Crystal & Case & Theory & Remark & Result \\
\hline
(101)-oriented α-cristobalite SiO$_2$ with 4.9 single surface silanol groups per square nanometer & etch step (*CH2)Si(CH3)3 + H2O(g) → *CH3 + Si(CH3)3(OH)(g) (H2O breaking the last Si-C back bond), supercell cross-section 1.63 nm² & rev-vdW-DF2//r2SCAN+rVV10 & not checked against measurements & adsorption energy of the pre-reaction complex (negative if exothermic) -0.60 eV; reaction energy from separated reactants to separated products -0.72 eV; reaction energy ΔE$_r$ (free reactants to adsorbed products, desorption excluded) -1.32 eV; desorption energy E$_{des}$ of the volatile product 0.60 eV \\
Cl-terminated Ge(001)-(2×1) except at the reaction site & reaction Ge2H6(g) → Ge2H5* + H* (dissociative adsorption) at the two atoms of one dimer (bare Ge and bare Ge), periodic surface cell, 2.56 nm² & HSE06-D3(BJ)//r2SCAN+rVV10 & not checked against measurements & precursor-state adsorption energy before reaction (negative = bound) -1.00 eV; reaction energy relative to the separated reactants -2.09 eV \\
Si(110), with one H on each top Si atom & etch step (*Si)(*SiH)2Si• + CCl4(g) → (*Si)(*SiH)2SiCl + CCl3(g) (the dangling bond taking Cl from CCl4), 1.25 nm² cell & HSE06-D3(BJ)//r2SCAN+rVV10 & not checked against measurements & adsorption energy of the pre-reaction complex (negative if exothermic) -0.42 eV; reaction energy from separated reactants to separated products -1.39 eV; reaction energy ΔE$_r$ (free reactants to adsorbed products, desorption excluded) -1.74 eV; desorption energy E$_{des}$ of the volatile product 0.34 eV \\
β-Si3N4(0001) with 6.0 F and 6.0 NH per nm² & etch step (*N)2SiF2 + CH3F(g) → (*N)SiF3 + *N(CH3) (CH3F breaking the Si-N back bond; once the site has reacted with 1 HF; the site also has a dative bond to *NH2), 1.50 nm² cell & r2SCAN+rVV10 & not checked against measurements & adsorption energy of the pre-reaction complex (negative if exothermic) -0.30 eV; reaction energy from separated reactants to product 0.15 eV \\